Calculated properties

[DFT-PBEsol] ordered Sn0.75Ge0.25 (space group No. 15): mean density of states in a window of roughly ±0.2 eV centred on EF = 0.502 states/eV per atom
[DFT-PBE] D8₈ Mn5Si3: a-axis lattice constant = 6.889 Å, lattice constant c = 4.782 Å [experimental value: a = 6.912, c = 4.812 Å]